DFT results

1. tetragonal Pd$_{8}$Rh [I4/mmm]: MVS density of states within about 0.2 eV of the Fermi level 2.246 states/eV per atom
2. Ca$_{2}$GeNi$_{2}$, thin (100)-oriented layer, with a thickness of about 9 Å, orientation given in the ordered crystal's own axes: HSE (remark: doubtful) density of states within about 0.2 eV of the Fermi level 0.456 states/eV per atom